DFT results

thermal ALD of Ir on Ir(111) from IrH(CO)4, then (CH3)3CNH2 (doses: 10 Pa for 2 s then 100 Pa for 10 s, with 5 s purges) was studied in a mean-field microkinetic model on r2SCAN+rVV10//rev-vdW-DF2 (worse than guessing on published processes) (remark: this model missed its lab check; the model has no sink for the precursor's carbon, so any that stays limits growth; unlimited, CVD-like growth from an endless supply of gas, with solid C favoured; not yet steady), where its net per-cycle Ir growth at 100 °C equals 0.47 atoms/nm².